HSEsol predicts that Na2TiF6 (P-31m) has a theoretical band gap of 7.1 eV.
SCAN predicts that a neutral S antisite on the Pb site (S_Pb) in Pb2Sn2S3Te (P-1) (relative to the pure elements, supercell of 32 atoms) (remark: doubtful: it includes the strain energy of another functional's geometry) has a formation energy of 1.4 eV.
GGA-PBEsol gives V2Ni3 (Cmcm) a formation energy of -0.2 eV/atom.
sX-LDA predicts that the (001) face of Ba5Sb4 (Cmce) (t_film = 18.0 Å) has an ionization energy of 2.8 eV.
r2SCAN meta-GGA predicts that Cd at the Sc position (Cd_Sc) (site 2 of 2) in Sc2TaNbO8 (P2) (1/4 substitution) has a net spin moment of the cell of 0.999 μB and a largest spin moment on one atom of 0.145 μB.
DFT-LDA predicts that the (110) face of NiSbTe (P213) (t_film = 8.9 Å) (remark: doubtful: it includes the strain energy of another functional's geometry) has a surface energy of 0.9 J/m2.
GGA-PBEsol predicts that FeIr2Pt (I-4m2) has a longitudinal speed of sound in a polycrystal of 5.068 km/s, a transverse speed of sound in a polycrystal of 2.808 km/s and an elastic Debye temperature of 389.2 K.
r2SCAN meta-GGA gives the (110) face of ScAu2Al (Fm-3m) (t_film = 6.9 Å) a mean distance to the nearest neighbour of 2.786 Å, a distance between the film's outermost nuclei of 4.815 Å and a shortest distance between two atoms of 2.755 Å.
r2SCAN meta-GGA gives a neutral O interstitial (O_i) in Sc2Ru3Ni (R-3m) (relative to the pure elements, supercell of 24 atoms) a formation energy of -1.7 eV.
GGA-PBEsol predicts that a neutral Ga interstitial in In6GaN7 (Imm2) (28-atom cell, from the pure elements) has a formation energy of 3.9 eV.
SevenNet-0 (machine-learned potential) predicts that N substituting for C in GeSiCSn (I212121) (1 in 8) has a substitution energy of -1.6 eV.
DFT-LDA gives the (010) face of FeNi5 (Cmmm) (t_film = 10.4 Å) a work function of 4.6 eV.
r2SCAN meta-GGA predicts that Ca at the Ta position (Ca_Ta) in Ta4N5 (I4/m) (6.25% Ca doping) has a lattice constant a of 6.913 Å, a lattice constant c of 4.267 Å, a mean distance from the doped site to its 6 nearest neighbours of 2.264 Å and a change in volume per atom of 1.448 %.
TM gives the (11-20) face of HgGa4P4Se (R3m) (t_film = 7.8 Å) an electron affinity of 4.0 eV.
HSEsol gives the (100) face of Fe2Pt3 (Fdd2) (t_film = 6.9 Å) a density of states within about 0.2 eV of the Fermi level of 0.275 states/eV per atom, a spin polarisation near the Fermi level of -29.11 % and a largest spin moment on one atom of 3.657 μB.
PET-OMAD-S (machine-learned potential) predicts that Sr2RuGa3 (P63/mmc) has a shear modulus (Hill average) of 30.02 GPa, a Young's modulus (Hill average) of 75.46 GPa, an elastic constant C11 of 72.91 GPa, an elastic constant C12 of 22.56 GPa, an elastic constant C13 of 48.26 GPa and an elastic constant C33 of 117.8 GPa.